Simulation summary

crystal & system & method & remark & result \\
\hline
the reaction cyclo[C(CH2CH3)CH2CH2CHCH]* → EtCpH* + H* on Ru(0001) & EtCpH: 1-ethylcyclopentadiene & rev-vdW-DF2 & this method missed its lab check & ETS − EIS, with the adsorbed reactant as initial state 0.41 eV \\
breakdown of CHCHCCCHCHC already adsorbed on iridium (211) into CCHCHC* and CHCHC* & - & optB88-vdW//rev-vdW-DF2 & the same calculation in rev-vdW-DF2 missed its lab check & ETS − EIS, with the adsorbed reactant as initial state 1.34 eV \\
the reaction Rh(C2H4)2(Cp)* → Rh(cyclo[CCHCHCHCH])(C2H4)2* + H* on Rh(111) precovered with 1.9 (Cp) per nm² & 1.57 nm² cell & optB88-vdW//rev-vdW-DF2 & the same calculation in rev-vdW-DF2 missed its lab check on clean surfaces' barriers & ETS − EIS, with the adsorbed reactant as initial state 0.44 eV; transition-state energy relative to that on the clean surface, both referenced to the gas phase 0.18 eV \\
dissociation of adsorbed MoF3 into adsorbed MoF2 and F on Mo(110) & - & r²SCAN+rVV10//rev-vdW-DF2 & the same calculation in rev-vdW-DF2 missed its lab check & ETS − EIS, with the adsorbed reactant as initial state 0.34 eV \\
Al(C2H5)F* fragmentation step giving AlF* + C2H5* on an IrAl(110) slab with an Al/Ir mixed termination & - & r²SCAN+rVV10//rev-vdW-DF2 & the same calculation in rev-vdW-DF2 missed its lab check & ETS − EIS, with the adsorbed reactant as initial state 0.72 eV \\
the reaction CCHCC* → CHC* + C2* on Al/Co-terminated CoAl(110) & - & optB88-vdW//rev-vdW-DF2 & the same calculation in rev-vdW-DF2 missed its lab check & ETS − EIS, with the adsorbed reactant as initial state 1.22 eV \\
the reaction Al(N(CH3)2)Cl2* → Al(N(CH3)2)Cl* + Cl* on Al-terminated Al3Ta(110) & - & rev-vdW-DF2 & this method missed its lab check; the top lies below the separated reactants or products & ETS − EIS, with the adsorbed reactant as initial state 0.47 eV; transition-state energy referenced to the vapour-phase reactant -2.27 eV \\
CH3OH* dissociation into CH3O* and H* on the Si-terminated C49-TiSi2(021) surface (a < c < b) & - & optB88-vdW//rev-vdW-DF2 & the same calculation in rev-vdW-DF2 missed its lab check & ETS − EIS, with the adsorbed reactant as initial state 0.38 eV; transition-state energy referenced to the vapour-phase reactant -0.13 eV \\
*CH3CH2CH2C → *CH3CH2CHC + *H on the N/Ti-terminated TiN(100) facet & - & rev-vdW-DF2 & this method missed its lab check & ETS − EIS, with the adsorbed reactant as initial state 0.94 eV \\
amidinate ligand loss Al(Me-amd)I2* → AlI2* + Me-amd* on mixed Al/Ni-terminated NiAl(110) & Me-amd: N,N'-dimethylacetamidinate & optB88-vdW//rev-vdW-DF2 & the same calculation in rev-vdW-DF2 missed its lab check & ETS − EIS, with the adsorbed reactant as initial state 0.39 eV; transition-state energy referenced to the vapour-phase reactant -1.44 eV \\
N(CH3)3 transfer from adsorbed AlH2(N(CH3)3) to the Al-terminated Al3Ti(110) surface (leaving adsorbed AlH2) & - & rev-vdW-DF2 & this method missed its lab check & ETS − EIS, with the adsorbed reactant as initial state 0.59 eV \\
the reaction CHOH* → HCO* + H* on Si-terminated IrSi(011) (axes b < a < c) & - & optB88-vdW//rev-vdW-DF2 & the same calculation in rev-vdW-DF2 missed its lab check & ETS − EIS, with the adsorbed reactant as initial state 0.76 eV \\
the reaction dmap* → CH3N(CH3)CH2C(CH3)O* + H* on Ni(111) & dmap: 1-dimethylamino-2-propoxide & RPBE//rev-vdW-DF2 & - & ETS − EIS, with the adsorbed reactant as initial state 1.01 eV \\
dissociation of adsorbed CH2NCH2 into CH2NCH* and H* on Si-terminated t-MoSi2(112) (tetragonal) & - & r²SCAN+rVV10//rev-vdW-DF2 & the same calculation in rev-vdW-DF2 missed its lab check & ETS − EIS, with the adsorbed reactant as initial state 1.20 eV \\
bond scission of adsorbed Mo(CO)4 that gives Mo(CO)3* and CO* on the Si-terminated (110) surface of Mo5Si3 & - & r²SCAN+rVV10//rev-vdW-DF2 & the same calculation in rev-vdW-DF2 missed its lab check & ETS − EIS, with the adsorbed reactant as initial state 0.09 eV \\
the reaction CH2OH* → HCHO* + H* on Si-terminated TaSi2(10-12) & - & optB88-vdW//rev-vdW-DF2 & the same calculation in rev-vdW-DF2 missed its lab check & ETS − EIS, with the adsorbed reactant as initial state 0.78 eV \\